Calculations on MoPt2-type VNi<sub>2</sub> ((010) plane strained biaxially by -0.8%) with MACE-MPA-0 (machine-learned potential) yield a strain energy of 0.967 meV atom⁻¹ and an average in-plane stress (tensile positive) of -1.717 GPa.

Calculations on Sc3In2GaN6 (P3m1) (+3.38% shear strain between [1-100] and [0001]) with PET-OMat-S (machine-learned potential) yield a strain energy of 2.740 meV atom⁻¹ and a τ of 1.751 GPa.

Calculations on gold indium telluride (AuInTe<sub>4</sub>) (C2/m, no. 12) (biaxially strained by +3% in the (001) plane, cell otherwise fixed) with PET-OMat-S (machine-learned potential) yield a strain energy of 9.691 meV atom⁻¹ and an average in-plane stress (tensile positive) of 1.621 GPa.

With DFT (r2SCAN), we obtain for BiGaO3 (Cm) (+2% biaxial strain in the (001) plane) a strain energy of 6.143 meV atom⁻¹ and an average in-plane stress (tensile positive) of 3.692 GPa.

With MACE-MPA-0+D3(BJ) (machine-learned potential), we obtain for YHOSe (P21/m) (-3% biaxial strain in the (001) plane) a strain energy of 12.67 meV atom⁻¹ and an average in-plane stress (tensile positive) of -4.130 GPa.

With DFT-PBEsol, we obtain for LaAgCdSb2 (P3m1) (+4.5% shear strain between [11-20] and [1-100]) a strain energy of 5.339 meV atom⁻¹ and a τ of 1.380 GPa.

Calculations on AlB3N4 (P-4m2) (+2.4% biaxial strain in the (001) plane) with DFT-PBEsol yield a strain energy of 15.85 meV atom⁻¹ and an average in-plane stress (tensile positive) of 14.86 GPa.

With DFT (LDA), we obtain for ZnAl<sub>4</sub>Sb<sub>4</sub>S (R3m, no. 160) (under +1.12% shear between [0001] and [1-100]) a strain energy of 0.287 meV atom⁻¹ and a τ of 0.308 GPa.